Simulation summary

compound; system; method; remark; result
aqueous reaction B(NH2)2(NHB(OH)(NH2)) + H3PO4 → B(NH2)3 + P(O)(OH)2(OB(OH)(NH2)); 1 mol dm⁻³ in pure water, undissociated forms, no explicit solvent; ωB97M-V/SMD//B3LYP-D4; checked against only a few measurements; "free-energy change ΔG from reactants to products at 25 °C -27.1 kJ/mol; electronic reaction energy ΔE -27.1 kJ/mol"
the aqueous reaction Si(OH)(CH3)(OSiH3)2 + H3PO4 → CH4 + Si(OH)(OSiH3)2(OP(O)(OH)2); undissociated molecules at 1 mol/L in pure water, no explicit solvent; r2SCAN-D4/SMD//B3LYP-D4; checked against only a few measurements; free-energy change ΔG from reactants to products at 25 °C -94.0 kJ/mol
the aqueous reaction HF + Ti(OH)3(OSiF3) → SiF4 + Ti(OH)4; undissociated molecules at 1 mol/L in pure water, no explicit solvent; LC-ωPBE-D3(BJ)/SMD//B3LYP-D4; "checked against only a few measurements; the continuum hydrates HF too weakly"; free-energy change ΔG from reactants to products at 25 °C 9.8 kJ/mol
the aqueous reaction CH3C(O)OOH + Si(NH2)3(SiH3) → CH3COOH + Si(NH2)3(OSiH3); undissociated molecules at 1 mol/L in pure water, no explicit solvent; ωB97M-V/SMD//B3LYP-D4; checked against only a few measurements; "free-energy change ΔG from reactants to products at 25 °C -550.7 kJ/mol; electronic reaction energy ΔE -564.7 kJ/mol"
reaction H₃PO₄ + Si(OH)₃(OSiF(OH)₂) → Si(OH)₃(OP(O)(OH)₂) + SiF(OH)₃ in aqueous solution; 1 mol dm⁻³ in pure water, undissociated forms, no explicit solvent; LC-ωPBE-D3(BJ)/SMD//B3LYP-D4; checked against only a few measurements; free-energy change ΔG from reactants to products at 25 °C 9.2 kJ/mol
reaction SiF₃(N(CH₃)₂) + HF → CH₃(NHCH₃) + SiF₄ in aqueous solution; 1 mol dm⁻³ in pure water, undissociated forms, no explicit solvent; LC-ωPBE-D3(BJ)/SMD//B3LYP-D4; "checked against only a few measurements; the continuum hydrates HF too weakly"; free-energy change ΔG from reactants to products at 25 °C -52.9 kJ/mol
conversion of SiH₃(CH₃) and HF to SiH₂F(CH₃) and H₂ in an aqueous medium; 1 mol dm⁻³ in pure water, undissociated forms, no explicit solvent; PBE0-D3(BJ)/SMD//B3LYP-D4; "checked against only a few measurements; the continuum hydrates HF too weakly"; free-energy change ΔG from reactants to products at 25 °C -92.7 kJ/mol
conversion of NH₂OH and GeH₂(OH)(GeH₃) to GeH₂(OH)(ONH₂) and GeH₄ in an aqueous medium; 1 mol dm⁻³ in pure water, undissociated forms, no explicit solvent; DLPNO-CCSD(T)/CBS//B3LYP-D4 plus ωB97M-V/SMD solvation; checked against only a few measurements; free-energy change ΔG from reactants to products at 25 °C -7.2 kJ/mol
H₂O + Sc(OH)₂(NHScF(OH)(H₂O))(H₂O) = Sc(OH)₂(NH₂)(H₂O) + ScF(OH)₂(H₂O) (aqueous, left to right); 1 mol dm⁻³ in pure water, undissociated forms, no explicit solvent; PBE0-D3(BJ)/SMD//B3LYP-D4; checked against only a few measurements; free-energy change ΔG from reactants to products at 25 °C -41.5 kJ/mol
conversion of S(O)₂(OH)(OOH) and Si(OH)(GeH₃)₃ to H₂SO₄ and Si(OH)(GeH₃)₂(OGeH₃) in an aqueous medium; 1 mol dm⁻³ in pure water, undissociated forms, no explicit solvent; LC-ωPBE-D3(BJ)/SMD//B3LYP-D4; checked against only a few measurements; free-energy change ΔG from reactants to products at 25 °C -464.9 kJ/mol
aqueous reaction H5FO9Si6 (SMILES F[Si]12O[SiH]3O[SiH]4O[SiH](O3)O[SiH](O[SiH](O4)O1)O2) + H3PO4 → H8FO13PSi6 (SMILES O=P(O)(O)O[Si]1(F)O[SiH]2O[SiH]3O[SiH](O)O[SiH](O3)O[SiH](O2)O1); 1 mol dm⁻³ in pure water, undissociated forms, no explicit solvent; PBE0-D3(BJ)/SMD//B3LYP-D4; checked against only a few measurements; free-energy change ΔG from reactants to products at 25 °C 18.9 kJ/mol
conversion of SiF₃(SiH₂SiH₃) and H₂O to SiF₃(OH) and Si₂H₆ in an aqueous medium; 1 mol dm⁻³ in pure water, undissociated forms, no explicit solvent; r2SCAN-D4/SMD//B3LYP-D4; checked against only a few measurements; free-energy change ΔG from reactants to products at 25 °C -115.4 kJ/mol
conversion of H₂O₂ and Sn(OH)(OSnOH) to Sn(OH)(OOH) and Sn(OH)₂ in an aqueous medium; 1 mol dm⁻³ in pure water, undissociated forms, no explicit solvent; LC-ωPBE-D3(BJ)/SMD//B3LYP-D4; checked against only a few measurements; free-energy change ΔG from reactants to products at 25 °C 0.8 kJ/mol
conversion of HCl and HfF₃(NH₂) to NH₃ and HfF₃Cl in an aqueous medium; 1 mol dm⁻³ in pure water, undissociated forms, no explicit solvent; r2SCAN-D4/SMD//B3LYP-D4; checked against only a few measurements; free-energy change ΔG from reactants to products at 25 °C -89.7 kJ/mol
conversion of HCl and AlCl₂(AsH₂)(H₂O) to AsH₃ and AlCl₃(H₂O) in an aqueous medium; 1 mol dm⁻³ in pure water, undissociated forms, no explicit solvent; ωB97M-V/SMD//B3LYP-D4; checked against only a few measurements; "free-energy change ΔG from reactants to products at 25 °C -107.4 kJ/mol; electronic reaction energy ΔE -105.9 kJ/mol"
the aqueous reaction HCl + Sc(OH)2(NHScF2(H2O))(H2O) → Sc(OH)2(NH2)(H2O) + ScF2Cl(H2O); undissociated molecules at 1 mol/L in pure water, no explicit solvent; PBE0-D3(BJ)/SMD//B3LYP-D4; checked against only a few measurements; free-energy change ΔG from reactants to products at 25 °C -103.9 kJ/mol